{"formula": "monoclinic GeSi2N4", "sg": "P21/m, No. 11", "case": "neutral silicon vacancy (VSi) (site 1 of 2), 28-atom cell", "xc": "optB88-vdW", "calculated widest gap in the density of states around EF [eV]": 2.710, "calculated HOMO-LUMO energy gap ΔEHL [eV]": 0.000}
{"formula": "monoclinic ReMoW2S8", "sg": "Pm, No. 6", "xc": "r2SCAN+D3(BJ)", "volume per atom [A^3/atom]": 17.9}
{"formula": "Ga2PSb", "sg": "R3m", "case": "(11-20) surface, 8.1 Å film", "xc": "DFT-LDA", "calculated bandgap energy [eV]": 0.78}
{"formula": "hexagonal Ga3Nb2Zr3", "sg": "P63/mcm, No. 193", "case": "cadmium incorporated on the gallium sublattice (CdGa), 1 in 12", "xc": "DFT (PBEsol)", "substitution energy E_sub [eV]": 1.88}
{"formula": "cubic SnFe3", "sg": "Fm-3m, No. 225", "case": "(110)-oriented surface, 8.4 Å film", "xc": "DFT (PBEsol)", "D(E) averaged from about 0.2 eV below to about 0.2 eV above EF [states/eV per atom]": 0.918, "spin polarisation near the Fermi level [%]": -49.25, "maximum spin magnetic moment on a single atom [μ_B]": 2.580}
{"formula": "β-tin", "case": "(100)-oriented surface, 8.7 Å film", "xc": "PBE+SOC", "D(E) averaged from about 0.2 eV below to about 0.2 eV above EF [states/eV per atom]": 0.548}
{"formula": "orthorhombic FeCo", "sg": "Cmmm, No. 65", "case": "neutral iron vacancy (VFe), 32-atom cell, Co-rich", "xc": "MACE-MPA-0 (machine-learned potential)", "ΔEf [eV]": 1.85}
{"formula": "epsilon-FeSi", "sg": "P213", "case": "(001) surface, 6.6 Å film", "xc": "DFT (PBE)", "remark": "doubtful", "WF [eV]": 4.66}
{"formula": "monoclinic PtSnSe4", "sg": "P2/m, No. 10", "case": "2D sheet, 1 layer", "xc": "DFT-LDA", "ionization energy [eV]": 5.60}
{"formula": "B-niobium(V) oxide", "xc": "MACE-MPA-0 (machine-learned potential)", "formation enthalpy [eV atom⁻¹]": -2.72, "experiment": "Nb2O5 (high-temperature form, P2/m): formation enthalpy = -454 kcal/mol (298 K)"}
{"formula": "cubic LiNaSiH6", "sg": "F-43m, No. 216", "case": "(110)-oriented surface, 10.0 Å film", "xc": "PBE+D3(BJ)", "electron affinity [eV]": 2.91}
{"formula": "ZrGeTe4", "sg": "Cmc21", "case": "(110) surface, 7.7 Å film", "xc": "r2SCAN meta-GGA", "electron affinity [eV]": 4.31}